Sr4SnSi2GeO12 in P1
functional: HSE06 hybrid DFT
remark: doubtful: it includes the strain energy of another functional's geometry
mixing energy relative to Sr2SiGeO6 and Sr2SnSiO6 in the P21 structure: 2.846 meV per atom